DFT results

Formula, Case, Functional, Remark, "q_Mo (IAO, ground state) [e]"
a-SiO₂-coated MoS₂ monolayer, Mo atom (bonded to 5 S at 2.35 to 2.39 Å; 4.1 Å from the defect's centre; 3.0 Å into the monolayer MoS2 from the other interface) at an S vacancy with added 2 F (charge -1; spin moment 1 μB; 0.7 Å into the monolayer MoS2 from the interface) in a stack, HSE06 on HSE06+D3(BJ) geometries, one small model of the interface; includes a wider rearrangement of the stack; atoms move off their sites, 0.47